Ta8VC4S8 (R-3m, no. 166); DFT-r2SCAN; Bader volume averaged over Ta sites 11.5 Å³; Bader volume averaged over V sites 10.7 Å³; Bader volume averaged over C sites 11.9 Å³; Bader volume averaged over S sites 22.2 Å³